DFT results

Task: estimate the LAK on r²SCAN geometries result for a Zn atom (bonded to 5 O at 1.94 to 2.11 Å) in indium zinc oxide (amorphous, 1 In per 2 Zn) (defect-free, melt-quenched sample 1) (remark: such values missed their lab check; a learned potential made the glass).
Answer: ⁶⁷Zn quadrupole coupling C_Q (eQV_zz/h) 11.1 MHz

Task: estimate the rev-vdW-DF2 result for the reaction CHNH2* → CNH2* + H* on Si-terminated NiSi2(111).
Answer: C-H separation at the saddle point for the dissociating bond 1.65 Å, absolute value of the transition-state imaginary frequency, frozen slab 933 cm-1, Bader charge on the adsorbate in the transition state (net) -1.06 e and ZPE(TS) − ZPE(reactant state) -0.17 eV

Q: What does harmonic transition-state theory on rev-vdW-DF2 give for the reaction SiH3CH3* → SiH2CH3* + H* on Si-terminated C49-TiSi2(021) (axes a < c < b) (remark: this method missed its lab check on barriers; DFT didn't follow the whole path)?
A: The log10 of the forward rate constant in s⁻¹ at 200 °C is 11.8, the log10 of the forward rate constant in s⁻¹ at 300 °C is 11.8, the log10 of the forward rate constant in s⁻¹ at 400 °C is 11.8, the lg(k<sub>rev</sub>/s⁻¹) at 300 °C, site-normalised, unit coverages is 2.7 and the log10 of the reactive uptake coefficient per gas-surface collision at T = 300 °C is -1.1.

Q: What does r²SCAN+rVV10 give for a free-standing (011) film of 8 cation layers cut from polar orthorhombic (Pca21) Hf0.5Zr0.5O2 (polar axis c, Hf and Zr in alternate planes, at -1.5% biaxial strain, bare, faces named by its polarization as cut) (remark: this method missed its lab check; the film left that phase as it relaxed, and what it became depends on the search)?
A: The cation layer 7–8 spacing change vs. bulk (layer 1 at the positive polar face) is -34.5 %.